Calculated properties

| compound | space group | case | method | remark | highest filled level above the bulk valence band (over both cores, with a bulk gap of 2.23 eV) [eV] | lowest empty level above the bulk valence band (over both cores, with a bulk gap of 2.23 eV) [eV] |
|---|---|---|---|---|---|---|
| carborundum | F-43m | 90° Shockley partial, Burgers vector 1/6⟨112⟩, line along ⟨110⟩, glide plane (111), core structure: glide set, with the single-period reconstruction, dipole array with cores 15 Å apart | HSE06 on r2SCAN geometries | this method missed its lab check | 0.55 | 2.28 |